compound; symmetry; system; method; remark; result; expt.
zirconium nitride (ZrN); #194; (10-10) facet, 11.0 Å film; LDA; -; workfunction 3.61 eV; ZrN (Fm-3m): work function 3.9 eV
AlCu; -; (001) surface slab, about 13 Å thick (on the ordered crystal's own axes), with Ag for the outermost Cu; PBE+D3(BJ); -; workfunction 4.07 eV; -
F5O7V6; #38; neutral missing vanadium atom (next to 1 F and 5 O), 36-atom cell; GGA-PBEsol; -; "mean radial shift ⟨Δr⟩ of the defect's first neighbours (negative if inward) 0.195 Å; maximum host-atom displacement 0.288 Å"; -
MoS3TeW; #156; neutral missing Te atom (site 2 of 2), 36-atom cell, from the pure elements; r²SCAN; doubtful: it includes the strain energy of another functional's geometry; E_form 0.98 eV; -
ordered Ge0.25Si0.75 (001) surface; #63; 7.8 Å film, hydrogen-capped; GGA-PBE; -; calculated band-gap energy 1.24 eV; -
hcp Ru; P63/mmc; (0001) surface, 10.6 Å film; GGA-PBEsol; -; electronic DOS in a window of about ±0.2 eV centered on the Fermi energy 1.136 states/eV per atom; -
calcium chloride (CaCl2); -; (111) surface slab, about 8 Å thick, with I for the outermost Cl; GGA-PBE; -; EA 2.96 eV; -
AsNbP; #8; -; LAK; doubtful: it includes the strain energy of another functional's geometry; formation energy -0.55 eV atom⁻¹; -